Simulation summary

Crystal, Space group, Method, Remark, ΔE_mix vs. Fm-3m Pb and Fm-3m Sn [meV/atom]
PbSn, P4/mmm, DFT-LDA, doubtful, 12.87